the gas-phase reaction HfBr(OMe)3 → Hf(OMe)3 + Br; ωB97M-V//PBE0-D3(BJ) (remark: not checked against measurements); bond dissociation enthalpy at 298 K: 447.5 kJ/mol; Gibbs energy of reaction at 298 K and 1 bar: 396 kJ/mol; Gibbs energy of reaction at 500 K and 1 bar: 359 kJ/mol; Gibbs energy of reaction at 700 K and 1 bar: 323 kJ/mol
gas-phase reaction IrCp(CO)2 → IrCp(CO) + CO; ωB97M-V//PBE0-D3(BJ) (remark: not checked against measurements; a ground state's spin is unsure); bond dissociation enthalpy at 298 K: 271.4 kJ/mol; Gibbs energy of reaction at 298 K and 1 bar: 222 kJ/mol; Gibbs energy of reaction at 500 K and 1 bar: 187 kJ/mol; Gibbs energy of reaction at 700 K and 1 bar: 153 kJ/mol
gas-phase reaction SnH3(NMe2) → SnH2(NMe2) + H; ωB97M(2)//PBE0-D3(BJ); bond dissociation enthalpy at 298 K: 299.8 kJ/mol
gas-phase reaction SiH3(OEt) → SiH2(OEt) + H; ωB97M(2)//PBE0-D3(BJ); bond dissociation enthalpy at 298 K: 388.6 kJ/mol
gas-phase reaction Hf(vinyl)4 → Hf(vinyl)3 + vinyl; ωB97M-V//PBE0-D3(BJ) (remark: not checked against measurements); bond dissociation enthalpy at 298 K: 352.9 kJ/mol; Gibbs energy of reaction at 298 K and 1 bar: 305 kJ/mol; Gibbs energy of reaction at 500 K and 1 bar: 269 kJ/mol; Gibbs energy of reaction at 700 K and 1 bar: 232 kJ/mol
the gas-phase reaction AlMe(OH)2 → AlMe(OH) + OH; ωB97M-V//PBE0-D3(BJ) (remark: not checked against measurements); bond dissociation enthalpy at 298 K: 545.3 kJ/mol; Gibbs energy of reaction at 298 K and 1 bar: 499 kJ/mol; Gibbs energy of reaction at 500 K and 1 bar: 468 kJ/mol; Gibbs energy of reaction at 700 K and 1 bar: 437 kJ/mol
gas-phase reaction GaEt3(PH3) → GaEt3 + PH3; CCSD(T)//PBE0-D3(BJ); bond dissociation enthalpy at 298 K: 33.9 kJ/mol
the gas-phase reaction SnH3(CF3) → SnH3 + CF3; r2SCAN-D4//PBE0-D3(BJ); bond dissociation enthalpy at 298 K: 252.3 kJ/mol